crystal; symmetry; method; result
scheelite strontium tungstate; I4₁/a, #88; r2SCAN meta-GGA; "m_h (∥ ab) 2.7 m₀; effective mass of holes in the c direction 12 m₀"
TiFe₃Bi₃SrO₁₂; R3, #146; r²SCAN+U; "n(Ti 3d) per atom summed over filled states 1.9; normalized first moment of the occupied Ti 3d projected density of states about the VBM -3.09 eV; n(O 2p) per atom summed over filled states 5.1; normalized first moment of the occupied O 2p projected density of states about the VBM -2.46 eV"
TaEuCsS₄; P2₁/m, #11; r²SCAN+rVV10; hole mass along the b-axis 44 m₀
CeH₂P₂O₆; P-3m1, #164; r²SCAN+rVV10; "EFG tensor eigenvalue V_zz for P -2.49 ×10²¹ V/m²; P-site field-gradient asymmetry parameter 0.00; EFG tensor eigenvalue V_zz for O 8.11 ×10²¹ V/m²; O-site field-gradient asymmetry parameter 0.07; abs(C_Q) for O 5.02 MHz; highest zero-field quadrupole resonance frequency of the O nuclei 1.51 MHz"